{"compound": "Li2Pd3O4", "space_group": "#71", "method": "HSE06", "calculated band gap [eV]": 1.86}
{"compound": "RuSb2Te", "space_group": "#71", "method": "r²SCAN+rVV10", "mean Bader charge (Ru) [e]": -0.36, "mean Bader charge (Sb) [e]": 0.15, "mean Bader charge (Te) [e]": 0.06}
{"compound": "Sc2Ru5GeB2", "space_group": "#127", "method": "r2SCAN", "permittivity at 633 nm (ε1)": 3.4, "permittivity at 633 nm (ε2)": 14}
{"compound": "FeNi2Rh9", "space_group": "P4/mmm", "method": "r2SCAN", "field gradient Vzz (Fe) [×10²¹ V/m²]": -0.78, "field gradient's asymmetry (Fe)": 0.00, "field gradient Vzz (Ni) [×10²¹ V/m²]": -0.06, "field gradient's asymmetry (Ni)": 0.00, "quadrupole coupling size (Ni) [MHz]": 0.224, "highest NQR line (Ni) [MHz]": 0.112}
{"compound": "La3SnO", "space_group": "#12", "method": "r²SCAN+rVV10", "nearest neighbours (La–O) [Å]": 2.36, "nearest neighbours (La–Sn) [Å]": 3.33}
{"compound": "ZnTe5", "space_group": "#65", "method": "r²SCAN+rVV10", "interband ε2 (0.5 eV)": 67, "interband ε2 (0.75 eV)": 53, "interband ε2 (1 eV)": 58, "interband ε2 (1.25 eV)": 56, "interband ε2 (1.5 eV)": 44, "interband ε2 (2 eV)": 15}
{"compound": "Fe5SiC", "space_group": "#36", "method": "r2SCAN", "field gradient Vzz (Si) [×10²¹ V/m²]": 2.33, "field gradient's asymmetry (Si)": 0.96}
{"compound": "SrYSe2", "space_group": "#166", "method": "r²SCAN+rVV10", "permittivity at 633 nm (ε1)": -0.08, "permittivity at 633 nm (ε2)": 1.3}
{"compound": "MgRh3In2", "space_group": "#164", "method": "r2SCAN", "formation energy [eV/atom]": -0.60}
{"compound": "KNbWO6", "space_group": "Ima2", "method": "r2SCAN", "electron density of states mass [m_e]": 8.0, "effective density of conduction states at 300 K [per cm³]": 5.6e+20, "distance to the next conduction band [eV]": 0.02, "hole mass [m_e]": 3.8, "hole density of states mass [m_e]": 15, "effective density of valence states at 300 K [per cm³]": 1.4e+21}
{"compound": "Sr3MgCu3", "space_group": "#63", "method": "r2SCAN", "interband ε2 (0.5 eV)": 96, "interband ε2 (0.75 eV)": 54, "interband ε2 (1 eV)": 37, "interband ε2 (1.25 eV)": 23, "interband ε2 (1.5 eV)": 16, "interband ε2 (2 eV)": 9.3}
{"compound": "CuMgZnF6", "space_group": "#102", "method": "r²SCAN+U", "mean Bader charge (Cu) [e]": 1.48, "mean Bader charge (Mg) [e]": 1.80, "mean Bader charge (Zn) [e]": 1.53, "mean Bader charge (F) [e]": -0.80}
{"compound": "Mo2CoRh", "space_group": "#47", "method": "r2SCAN", "net magnetic moment [μB/atom]": 0.00}
{"compound": "La4SiSbSe2", "space_group": "#10", "method": "r²SCAN+rVV10", "volume [Å³/atom]": 30.6}
{"compound": "Na3GaP2", "space_group": "#72", "method": "HSE06", "calculated band gap [eV]": 1.84}
{"compound": "Sr2Cu(BO3)2", "space_group": "C2/m", "method": "r²SCAN shifted to the HSE06 gap", "onset of direct absorption at 1 per μm [eV]": 4.10, "calculated onset above band gap [eV]": 0.08, "onset of direct absorption at 10 per μm [eV]": 4.10, "direct absorption at 589 nm [per μm]": 0.00, "efficiency of an ideal solar cell 0.5 μm thick by direct absorption [%]": 0.0}